With r²SCAN, we obtain for the (001) surface of Sr4La12Ni16Sn29Sb3 in Cmm2 (slab: large) a hydrogen adsorption energy calculated with the r²SCAN functional of -0.20 eV, an energy of adsorption of CO (r²SCAN meta-GGA) of -0.46 eV and a ΔE(H*) − ΔE(CO*) computed with r2SCAN of 0.27 eV.

With r²SCAN, we obtain for the (331) surface of MgPt2Al in Fm-3m a WF of 4.27 eV.

Calculations on scandium platinum telluride (Sc5Pt26Te10) in I-4 with r²SCAN yield a formation enthalpy of -0.72 eV/atom.

Calculations on Fe6Si2P in P-62m with r²SCAN yield an average volume per atom of 11.3 Å³ per atom.

Calculations on magnesium zinc oxide (Mg3ZnO4) in I4/mmm with HSE06 with spin-orbit coupling where it matters, over all directions yield an electron effective mass of 0.34 m_e.

With r²SCAN, we obtain for intermetallic MoBe12 in I4/mmm a formation enthalpy of -0.13 eV/atom.

With r²SCAN, we obtain for the (0 0 1) intermetallic TaNiPt2 surface in I4/mmm (NM calculation) a WF of 4.62 eV.

With r²SCAN, we obtain for Co2Ni3P3 in I-4m2 a maximum on-site magnetic moment of 0.69 μ_B, a saturation magnetic polarisation Js of 0.00 T and a magnitude of the spin polarisation of the Fermi-level density of states of 0.00 %.

With r²SCAN+rVV10, we obtain for Zn3In3As4Te2 in P-4m2 a magnetization M of 0.00 μB/atom.

Calculations on lead protactinium oxide (Pb2Pa2O7) in Fd-3m with r²SCAN+rVV10 yield an average volume per atom of 16.8 Å³ per atom.

With r²SCAN+U, we obtain for a (1 1 -2)-oriented surface of calcium iron tantalum oxide (Ca2FeTaO6) in P2_1/c a surface energy per unit area of 1.36 J/m2.

With r²SCAN, we obtain for yttrium germanide (Y2Ge3) in Immm a G of 51 GPa and an elastic modulus (E) of 126 GPa.